Simulation summary

We ran r2SCAN ΔSCF on arsenic incorporated on the gallium sublattice (As_{Ga}) in β-gallia (space group C2/m) (charge 0, on the Ga site with 6 O at 1.94 to 2.07 Å, atom: As with 6 O at 1.91 to 2.38 Å, part of the defect) (remark: such values missed their lab check) and found that its As 3d core-level shift with respect to As_Ga in the +2 charge state is -2.66 eV, its initial-state component of the As 3d XPS chemical shift, referenced to arsenic substituting for gallium in the +2 charge state is -2.87 eV and its final-state contribution to the As 3d core-level shift relative to As on the Ga site in charge state +2 is 0.21 eV. When Hf0.5Zr0.5O2 + 3.12 at.% Mg (cation basis), orthorhombic Pbca, antipolar, with 1.56% of O sites empty to balance the dopant charge (in-plane lattice fixed to the polar phase's (111) plane at +1% biaxial strain, most stable orientation of this phase, one Zr16Hf15MgO63 special quasirandom structure) is calculated with GGA-PBEsol (remark: not checked against measurements), the energy relative to the polar orthorhombic Pca2_1 film is -5.3 meV per formula unit. We ran HSE06 on r2SCAN geometries on an O atom (bonded to 2 In and 1 Ga; 2.76 Å from the defect) at an O vacancy holding one H (charge -1; as H on metal; the missing O was bonded to 3 In and 1 Ga; nearest metals In at 1.8 Å, In at 2.4 Å, Ga at 2.6 Å, In at 3.5 Å and In at 3.6 Å) in amorphous indium gallium zinc oxide with an atomic ratio of In:Ga:Zn = 2:1:1 (remark: such values missed their lab check; a learned potential made the glass; it may ionize in a larger cell; metals trap two of the electrons, and in HSE06 such forms are almost never as stable as charge +1; includes a lasting rearrangement of the glass) and found that its C_Q(¹⁷O) is 4.73 MHz. We ran transition-state theory on r2SCAN+rVV10 on the reaction Si-C + NH3 → Si-NH2 + H-C of one molecule with one Si-C bond in hydrogenated amorphous silicon carbonitride (SiCN:H) with 39% H (modelled as Si36N22C28H54) (at one 1.89 Å bond picked for a low product, with the attacked Si bonded to 1 H, 1 N and 2 C, and the leaving C to 1 H and 3 Si at angles of 90°, 110° and 146° to the bond) (remark: not checked against measurements; the glass is a bond-switching model; may be several orders of magnitude too high; rough, as the saddle's unstable mode wasn't resolved; no tunnelling or back reaction) and found that its log10 of the reaction rate constant k in s⁻¹ at 25 °C, starting from the molecular precursor state beside the bond is -22.6 and its log10 of the rate in s⁻¹, normalized per bond, at the equilibrium gas loading for 1 bar and 25 °C is -22.6. When MgCp2 adsorbed on α-cristobalite SiO2(101) with 4.9 single silanols per nm² (coverage 0.61 per nm², intact) is calculated with r2SCAN+rVV10 (remark: partly dissociated, with a bond stretched by over 18%), the E_def(surface) is 0.31 eV, the distortion energy of the adsorbate, E_dist,ads is 0.97 eV, the ΔE_int of the deformed adsorbate and slab is -2.12 eV and the nonlocal vdW term of the adsorption energy is -0.40 eV. When the gas-phase reaction SiMe3Cl + H2O → SiMe2Cl(OH) + CH4 is calculated with transition-state theory on ωB97M-V//PBE0-D3(BJ) (remark: not checked against measurements; the barrier from the reactants' complex may be much higher), the log10 of the reaction frequency per molecule (s⁻¹) in 100 Pa of co-reactant at 200 °C is -17.8, the log10 of the reaction frequency per molecule (s⁻¹) in 100 Pa of co-reactant at 300 °C is -14.2 and the log10 of the reaction frequency per molecule (s⁻¹) in 100 Pa of co-reactant at 400 °C is -11.7. When the gas-phase dissociation WCp(CO) → WCp + CO is calculated with B2GP-PLYP-D3(BJ)//ωB97X-D3(BJ) (remark: not checked against measurements; a ground state's spin is unsure; a structure keeps a stray imaginary mode), the bond dissociation energy at 0 K is 2.28 eV. We ran rev-vdW-DF2 on B2H6 adsorbed on bare Ru(0001) (coverage 0.99 per nm², reacted: split into B2H5 (on Ru) and H (on Ru), 2 B-H bonds opened) and found that its d_min(B_ads-Ru_surf) is 2.16 Å. When an isolated Cr⁰–La⁰ atom pair (lowest-lying state found, unrestricted orbitals) is calculated with scalar-relativistic CCSD(T) (remark: unlike r2SCAN's), the twice the total spin projection (2S_z) at 0.4 Å is 3. We ran r2SCAN+rVV10//rev-vdW-DF2 on Ti(C2H4)Br3(a) → TiBr3(a) + C2H4(a) at the Al-terminated Al3Ti(110) surface (remark: the same calculation in rev-vdW-DF2 missed its lab check; may include the slab's own magnetism) and found that its Ea from the adsorbed reactant is 0.54 eV. When the Cl-loss channel forming LaCl(SH)⁻ in DEA to gaseous LaCl2(SH) is calculated with PBE0-D3(BJ)//ωB97X-D3(BJ) (remark: not checked against measurements), the minimum energy thermochemically required for the reaction at 0 K is 4.06 eV. We ran one-shot HSE06 on r2SCAN+rVV10 orbitals and geometries on a freestanding ZrO2 membrane with (001) faces and 6 cation layers, derived from the tetragonal P42/nmc polymorph (indices based on a 3.6 × 3.6 × 5.2 Å unit cell, F substituted for 2 O per 26 Å² on each face, 2 F per O removed) (remark: not checked against measurements; it may have no barrier to the lower form; only metastable; the k-mesh can miss a band edge) and found that its IP (surface with the higher vacuum level) is 9.18 eV, its ionization energy (IE) on the side with the lower vacuum energy is 9.16 eV, its EA (higher-vacuum-level surface) is 3.41 eV, its χ (surface with lower E_vac) is 3.38 eV and its calculated bandgap (counting any surface states) is 5.77 eV. We ran HSE06 on r2SCAN+rVV10 geometries on polar o-HfO2 with 6.25% of the cations replaced by Ti (in-plane lattice fixed to the polar phase's (111) plane at -3% biaxial strain, most stable orientation of this phase, one Hf30Ti2O64 special quasirandom structure) (remark: not checked against measurements) and found that its energy of the highest filled state with respect to the polar Pca2_1 film's, with the anions as the alignment reference is -0.01 eV and its ΔE_CBM vs polar Pca21 film (anion alignment) is 0.00 eV. We ran LAK on r2SCAN geometries on an O atom (bonded to 3 Ga; 2.92 Å from the defect) at an O vacancy (charge +2; the missing O was bonded to 3 Ga; nearest metals Ga at 1.7 Å, Ga at 2.1 Å, Ga at 2.7 Å, Ga at 2.7 Å and In at 3.3 Å) in amorphous InGaZnO4 cooled from the melt at 3 K/ps (remark: such values missed their lab check; a learned potential made the glass; includes a lasting rearrangement of the glass) and found that its C_Q(¹⁷O) is 4.76 MHz. We ran a mean-field microkinetic model on optB88-vdW//rev-vdW-DF2 (worse than guessing on published processes) on IrAl-on-IrAl(110) thermal ALD (Al/Ir-terminated starting surface, IrF6 pulse, then AlI3 pulse, then H2 pulse) (doses: 10 Pa for 2 s then 100 Pa for 10 s then 100 Pa for 10 s, with 5 s purges) (remark: this model missed its lab check; saturation is unsure, as dense layers rebuild the surface; no growth of IrAl, with solid AlF3 favoured; that may be false, as this functional puts deposition too far uphill; not yet steady; a gap in growth may be false, as a full layer can jam in the model) and found that its net growth per cycle (GPC) of Al at 100 °C is -0.016 atoms/nm², its net growth per cycle (GPC) of Ir at 100 °C is 0.00 atoms/nm², its net growth per cycle (GPC) of Al at 200 °C is -0.053 atoms/nm² and its net growth per cycle (GPC) of Ir at 200 °C is 0.011 atoms/nm². When indium incorporated on the aluminum sublattice (In_{Al}) in corundum (aluminium oxide) (defect charge -2, In in a relaxed off-site position, scattering by free carriers excluded, 1e20 defects per cm³, mean over crystal directions) is calculated with r2SCAN + T-matrix and Boltzmann transport (remark: this method missed its lab check on dopants that give free carriers; the defect's scattering is probably a little low; may not be converged in the phonon mesh), the phonon thermal conductivity at 300 K with defect-induced force-constant changes but no mass difference is 30.2 W/m-K. We ran ωB97M-V/SMD//B3LYP-D4 on Si-Si oxidation in the SiH(SiH3)2-SiH3 silicon cluster model by H2SO5(aq) (concerted oxidation pathway, 3 extra explicit waters, 1 mol L⁻¹ pre-associated etchant) (remark: this method missed its lab check) and found that its free energy of the pre-reaction complex with respect to the isolated reactants at 25 °C is 34.3 kJ/mol and its ΔGPC relative to isolated reactants (T = 25 °C) is -458.6 kJ/mol. When CH3N(CH)CH2CH2N(CH3)CH3(a) → CH3N(C)CH2CH2N(CH3)CH3(a) + H(a) on NiAl(110)-Al/Ni is calculated with r2SCAN+rVV10//rev-vdW-DF2 (remark: the same calculation in rev-vdW-DF2 missed its lab check), the Ea from the adsorbed reactant is 0.72 eV. We ran r2SCAN-D4//ωB97X-D3(BJ) on dissociative electron attachment to gas-phase MoO2Cl(NH2) yielding O⁻ and MoOCl(NH2) (remark: not checked against measurements; a ground state's spin is unsure) and found that its minimum energy thermochemically required for the reaction at 0 K is 5.28 eV. When the reaction Ni(EtCp)* → Ni* + (EtCp)* on Ni(111) is calculated with optB88-vdW//rev-vdW-DF2 (remark: the same calculation in rev-vdW-DF2 missed its lab check; the saddle has no imaginary mode on a rigid slab; DFT didn't follow the whole path), the Ea from the adsorbed reactant is 0.71 eV. When an O atom (neighbours Zn at 1.82 Å (which has 3 O), Zn at 2.00 Å (4 O), Zn at 2.06 Å (4 O), Zn at 2.16 Å (4 O); 2.46 Å from the defect) at an O vacancy (charge +2; the missing O was bonded to 4 Zn; nearest metals Zn at 2.1 Å, Zn at 2.3 Å, Zn at 2.3 Å, Zn at 2.4 Å and Zn at 2.9 Å) in amorphous Ga-Zn oxide (Ga:Zn = 1:5) is calculated with r²SCAN (remark: such values missed their lab check; a learned potential made the glass), the C_Q(¹⁷O) is -1.63 MHz and the η (EFG) is 0.65. We ran r2SCAN+rVV10 on rev-vdW-DF2 geometries on an ordered monolayer of the thiol C12H10S (R-SH → RS* + H*, R = biphenyl-4-yl, H* on a surface anion) on bare anatase TiO2(101) (2.58 molecules per nm², 1 per cell) (remark: this kind of calculation missed its lab check; such changes were mostly too negative) and found that its coating-induced work function change Δφ from the vacuum level shift under flat-band conditions is -0.34 eV. We ran detailed balance with unit sticking on RPBE//rev-vdW-DF2 on Al(CH3)BrCl* on Al-terminated Al3Ta(110) (remark: the same calculation in rev-vdW-DF2 missed its lab check on binding energies) and found that its base-10 logarithm of the desorption rate constant in s⁻¹ at 200 °C is 5.7, its base-10 logarithm of the desorption rate constant in s⁻¹ at 300 °C is 7.7 and its base-10 logarithm of the desorption rate constant in s⁻¹ at 400 °C is 9.1. When a hydrogen interstitial (H_{i}) in beta-silicon nitride (space group P63/m) (charge +1, C3 symmetry, local vibrational mode: the 3rd highest of 3, mostly of atoms other than the defect's H, 2-fold degenerate, in a phonon gap) is calculated with PBEsol at r2SCAN's lattice (remark: its lab check passed, but had no case like this; may lie within the host's longitudinal optical band), the ω_harm is 766 cm-1.